Computed values

## niobium disilicide (P6222, #180), 0.2 at.% excess Nb
RPBE + transition-state theory with r²SCAN vibrations results
remark: the same calculation in r2SCAN missed its lab check on diffusion in compounds; a lower path may exist
local Arrhenius slope −k_B ∂ln D/∂(1/T) at 300 °C for net-transport, non-tracer D of Nb within the basal plane: 2.10 eV
common logarithm of the basal-plane net-transport diffusivity (not the tracer value) of niobium in cm²/s at 100 °C: -33.2
common logarithm of the basal-plane net-transport diffusivity (not the tracer value) of niobium in cm²/s at 300 °C: -23.1
common logarithm of the basal-plane net-transport diffusivity (not the tracer value) of niobium in cm²/s at 400 °C: -20.4